We ran r2SCAN+rVV10 on Ba3AlO (space group Pm-3m) and found that its shear modulus of elasticity is 17.7 GPa, its E is 45.6 GPa, its lateral contraction ratio ν is 0.29, its density ρ is 4.69 g/cm³, its bulk modulus under hydrostatic loading is 36.6 GPa and its universal anisotropy index A^U is 0.20.
When tetragonal Sr2Ca2Bi2O (space group I4/mmm) is calculated with r2SCAN+rVV10, the shear modulus of elasticity is 33.3 GPa, the E is 81.0 GPa, the lateral contraction ratio ν is 0.21, the density ρ is 5.78 g/cm³, the bulk modulus under hydrostatic loading is 47.1 GPa and the universal anisotropy index A^U is 0.31.